Calculated properties

When the reaction Ir(MeCp)(cod)* + O* → Ir(cod)* + cyclo[C(CH3)CH(O)CHCHCH]* on Ir(100) (cod: 1,5-cyclooctadiene) is calculated with RPBE//rev-vdW-DF2 (remark: this method puts whole depositions too far uphill), the ΔE of reaction with adsorbates at infinite separation is -2.52 eV.

When a silver interstitial defect in zircon-type hafnium orthosilicate is calculated with HSE06 hybrid DFT, the minimum Ag–O interatomic distance in charge state +3 is 1.92 Å, the minimum Ag–O interatomic distance in charge state +2 is 2.00 Å, the minimum Ag–O interatomic distance in charge state +1 is 2.13 Å and the minimum Ag–O interatomic distance in charge state -1 is 2.23 Å.

When the surface reaction ScBr3(ads) → ScBr2(ads) + Br(ads) on Al/Sc-terminated Al3Sc(111) with 10.3 Sc adatoms per nm² (1.16 nm² cell) is calculated with harmonic transition-state theory on r²SCAN+rVV10//rev-vdW-DF2 (remark: the same calculation in rev-vdW-DF2 missed its lab check on clean surfaces' barriers; may be too fast, as any rise to the separated fragments isn't counted), the reactive sticking coefficient at 300 °C (log10) is 0.0.

We ran r²SCAN+rVV10//rev-vdW-DF2 on SiH3Cl adsorbed on Si-terminated IrSi(011) (axes b < a < c) precovered with 2.5 CH2CHCH2 per nm² (1.57 nm² cell) (remark: the same calculation in rev-vdW-DF2 missed its lab check on clean surfaces) and found that its ΔE_ads (negative for stable adsorption) is -0.32 eV.

We ran RPBE on r²SCAN geometries on an extra V atom in amorphous Cu50Zr50 (relaxed from the largest voids, mean over sites) (remark: the same calculation in r2SCAN missed its lab check; a learned potential made the glass; single hops understate the barrier to diffusion) and found that its single-hop diffusion barrier, easiest hop is 0.63 eV.

We ran binary-encounter-Bethe (BEB) theory on G0W0 levels//ωB97X-D3(BJ) on gaseous SnCl3(OPh) (name: trichloro(phenoxo)tin) (remark: this method missed its lab check) and found that its maximum total EI cross section is 28.2 Å².

When an O atom (bonded to 4 In at 2.14 to 2.27 Å) in amorphous 3:2:1 indium-gallium-zinc oxide (defect-free, quenched sample 5) is calculated with LAK on r²SCAN geometries (remark: such values missed their lab check; a learned potential made the glass), the NQCC C_Q for ¹⁷O is -1.31 MHz.

When a gallium–zinc defect pair (Ga_Al–Zn_Al) in wurtzite aluminum nitride (space group P63mc) (charge +1, spin 1, about Cs symmetry, nucleus: Al with 4 N at 1.87 to 1.91 Å, 1.91 Å from the atom with the most spin) is calculated with DD-PBE0 on HSE06 geometries (remark: the isotropic part lacks core polarization), the a_iso(²⁷Al) is -11.2 MHz and the axial part b of the aluminum-27 hyperfine interaction (A∥ = A_iso + 2b) is 0.62 MHz.

We ran RPBE//r²SCAN+rVV10 on the removal of one surface atom as GaCl3(g) on HCl-modified GaN(0001) (5.7 HCl adsorbed per nm², top Ga initially 75% NH2-capped and 25% NH3-capped) (1.05 nm² cell) (remark: not checked against measurements; a rebuilt layer, which a real surface needn't reach; an upper bound; the polar slab has an unscreened field) and found that its minimum removal energy over the sites sampled, any ligands coming from the surface is 1.12 eV.

When anatase TiO2 with 4 V for Ti and 1 Ti vacancy in 16 formula units (lowest arrangement found, stress-free, space group C2) is calculated with DFT-LDA (remark: not checked against measurements), the theoretical bandgap is 1.73 eV.

When Hf0.5Zr0.5O2:(La,Ta) in the polar Pca2₁ phase, on 6.25% and 6.25% of cation sites respectively ((001) film at 0% biaxial strain, one quasi-random Hf14Zr14La2Ta2O64 cell, uniform polarization reversal through the tetragonal structure) is calculated with r²SCAN+rVV10 (remark: not checked against measurements; probably an upper bound), the energy barrier to polarisation reversal, ΔE_b is 43.3 meV per formula unit.

We ran r2SCAN meta-GGA on a Zn atom (bonded to 4 O; 3.94 Å from the defect) at an O vacancy holding two H (charge 0; as two H on metals; the missing O was bonded to 4 Zn; nearest metals Zn at 1.7 Å, Zn at 2.0 Å, Zn at 2.1 Å, Zn at 2.6 Å and In at 3.1 Å) in amorphous indium-zinc oxide (1:5 In:Zn) (remark: such values missed their lab check; a learned potential made the glass) and found that its ⁶⁷Zn NQCC (C_Q) is -16.3 MHz and its EFG asymmetry parameter η is 0.15.